{"compound": "WTiC₂", "space_group": "P6̄m2", "system": "(112̄0)-oriented surface, thickness t = 5.4 Å", "method": "DFT-PBEsol", "E_vac − EF [eV]": 4.41}
{"compound": "TaW₂N₃", "space_group": "P6̄m2", "system": "(112̄0)-oriented surface, thickness t = 4.4 Å", "method": "r2SCAN+SOC", "E_vac − EF [eV]": 4.19}
{"compound": "PtPd₂", "space_group": "I4/mmm", "system": "(001)-oriented surface, thickness t = 5.9 Å", "method": "DFT-PBEsol", "E_vac − EF [eV]": 5.16}
{"compound": "Hf3SSe2Te3", "space_group": "Cm", "system": "sheet, 2 layers", "method": "PBE+D3(BJ)", "remark": "doubtful", "E_vac − EF [eV]": 4.70}
{"compound": "Mg₂SnSiN₄", "space_group": "I4̄", "system": "(100)-oriented surface, thickness t = 7.1 Å", "method": "DFT-PBE", "E_vac − EF [eV]": 5.40}
{"compound": "Te-I", "system": "(101̄1)-oriented surface, thickness t = 8.4 Å", "expt.": "Te (A8, P3121): work function = 4.76 eV (photoelectric)", "method": "hybrid DFT (HSE06)", "E_vac − EF [eV]": 5.46}
{"compound": "ZrSiSe", "space_group": "P4/nmm", "system": "(100)-oriented surface, thickness t = 9.0 Å", "method": "DFT-PBEsol", "E_vac − EF [eV]": 4.54}
{"compound": "LaNiSi", "space_group": "I41md", "system": "(110) surface, 5.8 Å film", "method": "DFT-PBEsol", "E_vac − EF [eV]": 3.31}
{"compound": "OsPt₄", "space_group": "R3̄m", "system": "(101̄1)-oriented surface, thickness t = 4.8 Å", "method": "DFT (LDA)", "E_vac − EF [eV]": 5.94}
{"compound": "NiTeSe", "space_group": "P3m1", "system": "(11-20) surface, 7.4 Å film", "method": "DFT (r2SCAN)", "E_vac − EF [eV]": 4.86}
{"compound": "Co₂NiSi₆", "space_group": "Immm", "system": "(100)-oriented surface, thickness t = 3.8 Å", "method": "DFT-PBEsol", "E_vac − EF [eV]": 4.79}
{"compound": "HfSnS₂Se₂", "space_group": "Pm", "system": "two-dimensional (2D) nanosheet, 2-layer", "method": "PBE+D3(BJ)", "remark": "doubtful", "E_vac − EF [eV]": 5.81}
{"compound": "Cr", "space_group": "Im-3m", "system": "(111) surface, 5.7 Å film", "expt.": "Cr (Im-3m): work function = 4.4 eV (Richardson-Dushman fit, thermionic emission)", "method": "WC", "remark": "doubtful", "E_vac − EF [eV]": 4.05}
{"compound": "LaRhGe₃", "space_group": "I4mm", "system": "(100)-oriented surface, thickness t = 8.8 Å", "method": "WC", "E_vac − EF [eV]": 3.98}
{"compound": "TiRuNiAl", "space_group": "P4mm", "system": "(110)-oriented surface, thickness t = 4.3 Å", "method": "DFT (r2SCAN)", "E_vac − EF [eV]": 4.60}
{"compound": "Cu2InAl3", "space_group": "Fmm2", "system": "(110) surface, 8.6 Å film", "method": "DFT-PBE", "E_vac − EF [eV]": 4.03}
{"compound": "Ta₃WS₈", "system": "two-dimensional (2D) nanosheet", "method": "DFT-PBE", "E_vac − EF [eV]": 5.94}
{"compound": "WTiO₄", "space_group": "I4̄m2", "system": "(100)-oriented surface, thickness t = 7.8 Å", "method": "DFT (r2SCAN)", "E_vac − EF [eV]": 3.73}
{"compound": "2H-Ag", "system": "(0001)-oriented surface, thickness t = 7.1 Å", "expt.": "Ag (phase not stated): work function = 4.26 eV (polycrystal, not well substantiated, photoelectric)", "method": "DFT (LDA)", "E_vac − EF [eV]": 4.92}
{"compound": "AuZn", "space_group": "P63/mmc", "system": "(10-10) surface, 3.4 Å film", "method": "RPBE", "E_vac − EF [eV]": 4.01}
{"compound": "TaVC2", "space_group": "P4/mmm", "system": "(110) surface, 8.7 Å film", "method": "DFT-PBE", "E_vac − EF [eV]": 3.83}
{"compound": "delta-Pd2Al3", "space_group": "P-3m1", "system": "(0001) surface, 20.9 Å film", "method": "DFT (r2SCAN)", "E_vac − EF [eV]": 4.31}
{"compound": "ZrCuSiAs", "space_group": "P4/nmm", "system": "(100)-oriented surface, thickness t = 5.5 Å", "method": "optB88-vdW", "E_vac − EF [eV]": 4.52}
{"compound": "PdNb₂S₆", "system": "neutral point defect V_S (site 2 of 3) in a sheet, 27-site supercell", "method": "DFT (r2SCAN)", "E_vac − EF [eV]": 5.75}
{"compound": "hcp Ir", "space_group": "P6₃/mmc", "system": "(101̄0)-oriented surface, thickness t = 7.1 Å", "expt.": "Ir (fcc, Fm-3m): work function = 5.3 eV (polycrystal)", "method": "r2SCAN+rVV10", "E_vac − EF [eV]": 5.51}
{"compound": "CoNiB2", "space_group": "P21/m", "system": "(100) surface, 7.4 Å film", "method": "DFT-PBE", "E_vac − EF [eV]": 4.97}
{"compound": "TaS₂", "system": "two-dimensional (2D) nanosheet", "method": "DFT (LDA)", "E_vac − EF [eV]": 5.37}
{"compound": "rock-salt ScC", "space_group": "Fm-3m", "system": "(001) surface, 13.9 Å film", "method": "BLYP", "E_vac − EF [eV]": 3.77}
{"compound": "CoNi₂Si₆", "space_group": "P3̄m1", "system": "(101̄0)-oriented surface, thickness t = 6.6 Å", "method": "revPBE", "E_vac − EF [eV]": 4.56}
{"compound": "Zr2AlN", "space_group": "P63/mmc", "system": "(10-10) surface, 14.1 Å film", "method": "DFT-PBE", "E_vac − EF [eV]": 3.78}
{"compound": "CuO", "space_group": "P4₂/mmc", "system": "(101)-oriented surface, thickness t = 12.6 Å", "expt.": "CuO (C2/c): work function = 5.34 eV (photoemission)", "method": "DFT-PBE", "E_vac − EF [eV]": 5.59}
{"compound": "WGeSi", "space_group": "C2/m", "system": "(001)-oriented surface, thickness t = 18.3 Å", "method": "DFT-PBEsol", "E_vac − EF [eV]": 4.89}